Computed values

InGeSn4Te6 in C2/m / GGA-PBEsol (remark: doubtful: the cell and its end members may not have kept one structure) / energy of mixing from InSn2Te3 and GeSn2Te3 in the P-3m1 structure: 2.658 meV/atom